{"compound": "Bi2In2Sr", "space_group": "P63/mmc", "method": "HSE06 hybrid DFT", "theoretical E_gap [eV]": 0.00}
{"compound": "Ag(100)|MgO|NiO|ZnO at +0.3% strain", "method": "PBE+U", "WF [eV]": 3.55, "ordering energy E_ord [meV]": 70.8, "work of separation W_sep [J/m2]": 0.370}
{"compound": "KMgH2F", "space_group": "P4/mmm", "method": "r2SCAN+rVV10", "cell volume per atom [Å^3/atom]": 12.5}
{"compound": "Lu2Ru", "space_group": "I4/mcm", "system": "no spin", "method": "DFT (PBE)", "cell volume per atom [Å^3/atom]": 22.8}
{"compound": "dimerized HO-Si(NH)-S-Si-SH surface subjected to +0.5% strain", "method": "Quantum ESPRESSO (PBE, equivalent core)", "core-level shift (CLS) of N 1s [eV]": -1.41, "Si(2p) core-electron binding energy shift at the right atom [eV]": 0.96}
{"compound": "La4NiN", "space_group": "Cmc21", "system": "(010) surface", "method": "r2SCAN meta-GGA", "workfunction [eV]": 2.65}
{"compound": "fourfold-coordinated F next to Sr in HfO2 at Δμ(O) = −1 eV", "method": "Our DFT code (r2SCAN, Freysoldt)", "remark": "Fermi level 2 eV below the conduction edge", "defect formation energy (DFE) [eV]": 0.253}
{"compound": "PdPb2Cl6", "space_group": "C2/m", "method": "an optimally tuned hybrid (PBE-based)", "SR exact-exchange weight from optimal tuning [%]": 24.8, "spread Ω of the Wannier function used in the optimal tuning [Å²]": 0.92}
{"compound": "alpha-lithium gallate", "measured": "LiGaO2 (orthorhombic, class 2mm, Pna21): density = 4.19 g/cm³", "method": "r2SCAN meta-GGA", "calculated density [g/cm^3]": 5.13, "E_hull (compound itself excluded from the hull) [meV/atom]": 38, "cohesive energy [eV/atom]": 4.70}
{"compound": "AgAlS2", "space_group": "P3m1", "system": "(10-11) surface", "method": "r2SCAN+rVV10", "remark": "perhaps lowered by a distortion", "specific surface energy [J/m2]": 0.59}
{"compound": "Si: the Si(001) surface with 4 Cl and 2 Si added, structure 7795db", "method": "r2SCAN meta-GGA", "E − E_start [eV]": -2.22}
{"compound": "NpOSe", "space_group": "P4/nmm", "method": "the Hubbard-I limit (on PBEsol, with multiplets scaled as the lanthanides' are)", "f-ion valence in the Hubbard-I approximation": 4, "Hubbard-I charge-transfer energy Δ_CT (filled bands → f shell) [eV]": 0.7}
{"compound": "ZrN on 1.8 nm HfO2 and 0.7 nm SiO2, cap plane with 1 Y, oxygen plane with 3 vacant, contact plane with 4 vacant", "method": "Our DFT code (LDA)", "V_GS(th) [V]": 0.259, "log10 of the gate leakage J_leak [A/cm²]": -3.71, "areal carrier density in the channel [10¹²/cm²]": 6.70, "effective work function [eV]": 4.46, "work of separation W_sep [J/m2]": 9.01}
{"compound": "Hf2N2IBr", "space_group": "P21/m", "method": "r2SCAN+D4", "theoretical ΔE (lowest direct gap − fundamental gap, free-standing 1L) [eV]": 0.73, "IP of the freestanding monolayer [eV]": 5.80, "vacuum level difference across the freestanding monolayer [eV]": 0.00, "theoretical bulk-to-monolayer band-gap widening [eV]": 0.04, "isolated-layer net areal moment density m/A [μB per nm²]": 0}
{"compound": "HgMgGeS4", "space_group": "I-4", "method": "r2SCAN+rVV10", "calculated density [g/cm^3]": 4.41, "E_hull (compound itself excluded from the hull) [meV/atom]": 49}
{"compound": "CdBa2As2", "space_group": "Ibam", "method": "HSE06 hybrid DFT", "theoretical minimum direct energy gap [eV]": 1.44}
{"compound": "Li2CaSiO4", "space_group": "I-42m", "method": "r2SCAN meta-GGA", "ΔH_f [eV/atom]": -2.91}
{"compound": "LaLiSiSe4", "space_group": "Ama2", "system": "hydrogen in an interstitial position", "method": "the study of a defect (r2SCAN+rVV10, against HSE06's band edges)", "ΔH_f of the defect at E_F = E_VBM + E_g/2 in its most favorable growth limit [eV]": 1.71, "formation energy of H_i⁺ at the VBM [eV]": 0.37}
{"compound": "Ti5SbTe2", "space_group": "I4/mcm", "method": "r2SCAN meta-GGA", "magnetization M [μ_B/atom]": 0.00}
{"compound": "Al4CoTc", "space_group": "P4/mmm", "method": "r2SCAN meta-GGA", "calculated density [g/cm^3]": 5.41, "E_hull (compound itself excluded from the hull) [meV/atom]": 74, "cohesive energy [eV/atom]": 4.66, "density of states at the Fermi level [per eV per atom]": 0.75}
{"compound": "Ca2BiI", "space_group": "I41/amd", "method": "HSE06 hybrid DFT", "theoretical E_gap [eV]": 1.62}
{"compound": "Rh2EuAs2", "space_group": "I4/mmm", "system": "(001)-oriented surface", "method": "RPBE", "hydrogen adsorption energy calculated with the RPBE functional [eV]": -0.22}
{"compound": "ErTl3TeO6", "space_group": "R-3c", "method": "r2SCAN meta-GGA", "calculated density [g/cm^3]": 8.46, "E_hull (compound itself excluded from the hull) [meV/atom]": 170}
{"compound": "KBr (potassium bromide)", "space_group": "P63/mmc", "method": "a calculation of Eu²⁺'s light (r2SCAN+U ΔSCF and a learned potential's force constants)", "Eu²⁺ emission bandwidth at room temperature [meV]": 157}
{"compound": "orthorhombic silver indium sulfide", "measured": "AgInS2 (chalcopyrite, I-42d): density = 5 g/cm³ (low-temperature form)", "method": "r2SCAN+rVV10", "calculated density [g/cm^3]": 4.91, "E_hull (compound itself excluded from the hull) [meV/atom]": -9, "cohesive energy [eV/atom]": 3.54}
{"compound": "ThNI (thorium nitride iodide)", "space_group": "P4/nmm", "system": "(001)-oriented surface", "method": "r2SCAN+D4", "specific surface energy [J/m2]": 0.11}
{"compound": "TaC–HfO2–SiO2 trilayer (HfO2 thickness 1.8 nm, SiO2 thickness 0.5 nm, cap-plane Sr count 1, O-plane N count 1)", "method": "Our DFT code (r2SCAN)", "V_GS(th) [V]": 0.220, "log10 of the gate leakage J_leak [A/cm²]": -2.33, "effective work function [eV]": 4.41}
{"compound": "C15 Rh2La", "system": "(331)-oriented surface", "method": "DFT (PBE)", "specific surface energy [J/m2]": 1.47}
{"compound": "Ta3BSb", "space_group": "Cmcm", "system": "no spin", "method": "r2SCAN+rVV10", "calculated density [g/cm^3]": 13.34, "cohesive energy [eV/atom]": 7.21, "density of states at the Fermi level [per eV per atom]": 0.319}
{"compound": "brownmillerite-type dicalcium aluminate", "measured": "Ca2Al2O5 (phase not stated): formation enthalpy = -707 kcal/mol (298 K)", "method": "r2SCAN meta-GGA", "ΔH_f [eV/atom]": -3.31}
{"compound": "Sr2BiI", "space_group": "R-3m", "method": "HSE06 hybrid DFT", "theoretical minimum direct energy gap [eV]": 1.58}
{"compound": "Ga6CuNiLa2", "space_group": "P4mm", "method": "r2SCAN meta-GGA", "ΔH_f [eV/atom]": -0.64}